Within DFT (r2SCAN), Cu6Zn3Ga2 intermetallic (C2/m, No. 12) is found to have an energy of formation of -0.04 eV/atom.
Within DFT (r2SCAN), Sr2Au6Ga3 (R-3c) is found to have a mean Bader charge (Sr) of 1.47 e, a mean Bader charge (Au) of -0.72 e and a mean Bader charge (Ga) of 0.47 e.
Within r2SCAN+rVV10, the silver lead chloride AgPb5Cl12 (C2/m, No. 12) is found to have an energy above hull of 90 meV/atom, a cohesive energy of 3.14 eV/atom, a density of 4.93 g/cm³ and a formation energy with spin-orbit coupling of -1.139 eV/atom.
the yttrium scandium silver oxide YSc2AgO (P4/mmm, No. 123) was studied in DFT (r2SCAN), where its volume equals 18.4 Å³/atom.